Task: estimate the r2SCAN+rVV10 result for KTaCl6 (space group Pmmn).
Answer: ρ<sub>calc</sub> 3.06 g/cm^3 and crystal binding energy relative to isolated atoms 3.98 eV atom⁻¹

Q: What does PBE give for sodium triborate (space group P2<sub>1</sub>, monoclinic)?
A: The ρ<sub>calc</sub> is 2.26 g/cm^3 and the crystal binding energy relative to isolated atoms is 6.30 eV atom⁻¹.
In the lab, (Na2O)0.25(B2O3)0.75 (alloy, amorphous) shows a density of 2.266 g/cm³ (annealed glass, batch composition, Archimedes in kerosene).

Task: estimate the r²SCAN result for YRu<sub>2</sub>Ga<sub>2</sub> (space group I4/mmm, tetragonal).
Answer: ρ<sub>calc</sub> 7.98 g/cm^3, crystal binding energy relative to isolated atoms 4.93 eV atom⁻¹ and DOS(E<sub>F</sub>) 0.528 per eV per atom

Q: What does r²SCAN give for KCu<sub>4</sub>Te<sub>3</sub>Se (space group R-3m, rhombohedral)?
A: The ρ<sub>calc</sub> is 5.00 g/cm^3, the E<sub>hull</sub> (compound itself excluded from the hull) is 30 meV atom⁻¹, the crystal binding energy relative to isolated atoms is 3.19 eV atom⁻¹ and the DOS(E<sub>F</sub>) is 0.50 per eV per atom.

Task: estimate the r2SCAN+rVV10 result for stannous chloride (space group Pmc2<sub>1</sub>, orthorhombic).
Answer: ρ<sub>calc</sub> 3.70 g/cm^3 and crystal binding energy relative to isolated atoms 3.15 eV atom⁻¹
Experimentally, SnCl2 (Pnma) has a cohesive energy of 217 kcal/mol (298 K). Experimentally, SnCl2 (orthorhombic, Pnma) has a density of 3.95 g/cm³ (298 K).

Task: estimate the PBE result for barium manganese fluoride (space group Cmc2<sub>1</sub>, orthorhombic).
Answer: ρ<sub>calc</sub> 4.49 g/cm^3, E<sub>hull</sub> (compound itself excluded from the hull) 0 meV atom⁻¹ and crystal binding energy relative to isolated atoms 4.85 eV atom⁻¹
Experiment gives BaMnF4 (Cmc21) a density of 4.66 g/cm³ (single crystal, X-ray density, single-crystal X-ray diffraction).

Task: estimate the r²SCAN result for plutonium trioxide (space group Pm-3m, cubic).
Answer: ρ<sub>calc</sub> 7.08 g/cm^3, crystal binding energy relative to isolated atoms 5.40 eV atom⁻¹ and DOS(E<sub>F</sub>) 0.597 per eV per atom

Task: estimate the r²SCAN result for YCo<sub>2</sub>NiB<sub>2</sub> (space group Cmmm, orthorhombic) (spin polarization neglected).
Answer: ρ<sub>calc</sub> 7.38 g/cm^3, crystal binding energy relative to isolated atoms 5.54 eV atom⁻¹ and DOS(E<sub>F</sub>) 0.323 per eV per atom

Q: What does PBE give for K<sub>2</sub>HgCl<sub>6</sub> (space group Fm-3m, cubic)?
A: The ρ<sub>calc</sub> is 3.17 g/cm^3, the E<sub>hull</sub> (compound itself excluded from the hull) is 127 meV atom⁻¹, the crystal binding energy relative to isolated atoms is 2.15 eV atom⁻¹ and the DOS(E<sub>F</sub>) is 0.82 per eV per atom.

Task: estimate the r2SCAN+rVV10 result for KMnO2 (space group Pmmn).
Answer: ρ<sub>calc</sub> 4.06 g/cm^3 and crystal binding energy relative to isolated atoms 4.55 eV atom⁻¹

Task: estimate the r²SCAN result for H<sub>2</sub>B<sub>4</sub>O<sub>7</sub> (space group P2<sub>1</sub>, monoclinic).
Answer: ρ<sub>calc</sub> 2.85 g/cm^3, E<sub>hull</sub> (compound itself excluded from the hull) 57 meV atom⁻¹ and crystal binding energy relative to isolated atoms 5.95 eV atom⁻¹

Q: What does r²SCAN give for Mo<sub>3</sub>S<sub>3</sub>Br (space group R-3, rhombohedral)?
A: The ρ<sub>calc</sub> is 5.53 g/cm^3, the E<sub>hull</sub> (compound itself excluded from the hull) is 11 meV atom⁻¹, the crystal binding energy relative to isolated atoms is 4.68 eV atom⁻¹ and the DOS(E<sub>F</sub>) is 0.63 per eV per atom.